Task: estimate the HSE06 result for NaLi2MnBr6 (P1).
Answer: calculated band gap E_g 1.1 eV

Q: What does r²SCAN+rVV10 give for CuSbTe2 (Pnma)?
A: The calculated band gap E_g is 0.4 eV.

Q: What does HSE06 give for triclinic Li4CrNbW2O12 (P1)?
A: The calculated band gap E_g is 3.3 eV.

Q: What does r²SCAN give for Y2Pd3CuSi4 (P-4m2)?
A: The calculated band gap E_g is 0.0 eV.

Task: estimate the HSE06 result for monoclinic rubidium lithium vanadium iodide Rb2LiVI6 (C2/m).
Answer: calculated band gap E_g 1.7 eV

Task: estimate the HSE06 result for monoclinic thallium actinium selenide Tl5AcSe4 (C2/m).
Answer: calculated band gap E_g 0.9 eV

Task: estimate the r²SCAN result for tetragonal yttrium tungsten oxide Y2WO6 (P42/mnm).
Answer: calculated band gap E_g 3.1 eV

Task: estimate the HSE06 result for tetragonal manganese chromium fluoride MnCr2F8 (I-42m).
Answer: calculated band gap E_g 4.5 eV

Q: What does HSE06 give for monoclinic potassium sodium uranium selenide K2NaUSe4 (P2/m)?
A: The calculated band gap E_g is 1.8 eV.

Q: What does HSE06 give for monoclinic lithium iron tungsten oxide Li4FeW3O12 (P2)?
A: The calculated band gap E_g is 2.1 eV.

Q: What does HSE06 give for tetragonal ordered Cd0.5Zn0.5S (I-42d)?
A: The calculated band gap E_g is 2.6 eV.

Q: What does HSE06 give for Sr2Co(OH)6 (P21/c)?
A: The calculated band gap E_g is 4.7 eV.

Task: estimate the r²SCAN result for tetragonal yttrium iridium zinc silicide Y2Ir4ZnSi3 (P-4m2).
Answer: calculated band gap E_g 0.0 eV

Q: What does HSE06 give for AgRh2Te4 (Fd-3m)?
A: The calculated band gap E_g is 0.0 eV.

Task: estimate the r²SCAN+U result for trigonal barium tantalum molybdenum oxide Ba3Ta2MoO9 (P-3m1).
Answer: calculated band gap E_g 0.0 eV

Q: What does r²SCAN give for VPtB (Cmcm)?
A: The calculated band gap E_g is 0.0 eV.

Q: What does HSE06 give for monoclinic Ba(VO)2(HSeO3)2(SeO3)2 (P21/c)?
A: The calculated band gap E_g is 3.7 eV.

Q: What does HSE06 give for Ba3IrCl2 (C2/m)?
A: The calculated band gap E_g is 0.0 eV.

Q: What does HSE06 give for tetragonal Tl2SeBr2Cl4 (I4/m)?
A: The calculated band gap E_g is 2.6 eV.

Q: What does HSE06 give for monoclinic bismuth uranium selenide BiUSe4 (C2/m)?
A: The calculated band gap E_g is 1.7 eV.

Task: estimate the r²SCAN+U result for trigonal potassium neptunium tin bromide KNpSnBr6 (P-31c).
Answer: calculated band gap E_g 2.8 eV

Measurements on CrO3 (Ama2) find an optical gap of 2.0 eV (crystalline).
Task: estimate the HSE06 result for orthorhombic chromium oxide CrO3 (Ama2).
Answer: calculated band gap E_g 3.4 eV

Q: What does r²SCAN give for tetragonal intermetallic Rh3IrZn2 (P4/mmm)?
A: The calculated band gap E_g is 0.0 eV.

Task: estimate the HSE06 result for RbBr2F11 (I4/mcm).
Answer: calculated band gap E_g 4.5 eV

Q: What does HSE06 give for CsNdHgSe3 (Cmcm) (remark: 4f levels left out)?
A: The calculated band gap E_g is 2.3 eV.

Task: estimate the HSE06 result for tetragonal cesium indium tin bromide Cs2InSn2Br7 (I4/mmm).
Answer: calculated band gap E_g 1.4 eV

Q: What does HSE06 give for monoclinic thallium manganese titanium selenide Tl2Mn2TiSe4 (C2/m)?
A: The calculated band gap E_g is 1.3 eV.

Q: What does HSE06 give for cubic cesium sodium aluminum hydride Cs2NaAlH6 (Fm-3m)?
A: The calculated band gap E_g is 3.2 eV.

Q: What does r²SCAN+rVV10 give for rhombohedral niobium vanadium sulfide Nb3VS8 (R-3m)?
A: The calculated band gap E_g is 0.0 eV.

Q: What does HSE06 give for tetragonal strontium iridium nitride SrIrN (P42/mmc)?
A: The calculated band gap E_g is 0.0 eV.

Task: estimate the HSE06 result for monoclinic potassium lithium tin arsenide KLiSnAs2 (C2/m).
Answer: calculated band gap E_g 0.6 eV

Task: estimate the HSE06 result for Sn2O(C4O4)·H2O (C2/m).
Answer: calculated band gap E_g 3.1 eV